Crystal & Space group & Theory & Mass per unit volume [g/cc] & Decomposition energy ΔE$_d$ (compound minus competing phases) [meV per atom] & E$_{coh}$ [eV/atom] & DOS at E$_F$ [per eV per atom] \\
\hline
Ga$_5$Mn$_2$Ti & I4/mmm & DFT (r2SCAN) & 7.24 & 10 & 3.47 & 0.31 \\
Heusler Cu$_2$MnSn & - & DFT (r2SCAN) & 8.38 & 71 & 3.56 & 0.25 \\